Relaxed structures from a DFT study of the gas-phase protolysis VCl4 + CH3CH(CH3)OH → V(CH3CH(CH3)O)Cl3 + HCl

They can include metastable forms and fragments. Learned potentials proposed many of the starting structures.

A free molecule (3 C, 3 Cl, 7 H, 1 O and 1 V atoms, doublet), relaxed in ωB97X-D3(BJ):
15
pbc="F F F"
V 0.257 1.34 1.875
C -1.421 -0.628 -0.899
H -2.19 -0.504 -0.123
H -1.607 0.097 -1.706
H -1.504 -1.645 -1.313
C -0.035 -0.423 -0.313
H 0.13 -1.135 0.513
C 1.1 -0.53 -1.317
H 0.961 0.198 -2.131
H 2.066 -0.337 -0.828
H 1.123 -1.542 -1.748
O 0.007 0.917 0.25
Cl 0.272 3.43 2.313
Cl -1.288 0.331 2.99
Cl 2.13 0.431 2.437

The reactants' complex (3 C, 4 Cl, 8 H, 1 O and 1 V atoms, doublet), relaxed in ωB97X-D3(BJ):
17
pbc="F F F"
V -0.068 1.876 1.631
Cl -1.928 0.883 2.07
Cl -0.127 3.212 3.329
Cl -0.046 3.46 0.129
Cl 1.788 0.925 2.171
C -1.235 -1.217 -0.991
H -1.265 -2.316 -1.046
H -2.135 -0.866 -0.467
H -1.248 -0.827 -2.023
C 0.018 -0.766 -0.26
H 0 -1.128 0.778
C 1.316 -1.183 -0.933
H 1.365 -0.791 -1.963
H 1.378 -2.28 -0.986
H 2.181 -0.807 -0.37
O -0.005 0.678 -0.112
H 0.011 1.148 -0.956
